Formula, System, Functional, Remark, Result
polar o-phase (Pca21) Hf0.5Zr0.5O2 (100) film with 6 layers of metal ions and vacuum on both sides, "polar axis c, Hf and Zr in alternate planes, 1×2 cell, bare, doped with 2 La for Hf and 1 O vacancy per 51 Å² cell, dopants in the second cation layer at the face with the lower vacuum level before doping", r2SCAN+rVV10, not checked against measurements, average effective coordination number of La 6.2; average La bond length 2.406 Å; mean QTAIM charge of La 2.12 e; minimum La–La separation 3.52 Å; smallest separation between lanthanum and a vacant oxygen site 1.97 Å; avg. bond-vector change (far from dopants) 0.02 Å
polar o-phase (Pca21) HfO2 (001) film with 6 layers of metal ions and vacuum on both sides, "polar axis c, 1×2 cell, with 2 × (OH⁻ added on the positive face and H⁺ added on the negative face), doped with 1 La for Hf and 1 F for O per 52 Å² cell, dopants in the middle layers", r2SCAN+rVV10, not checked against measurements, average effective coordination number of La 6.1; average La bond length 2.361 Å; mean QTAIM charge of La 2.15 e; mean number of cations bound to F 2; average F bond length 2.140 Å; mean QTAIM charge of F -0.79 e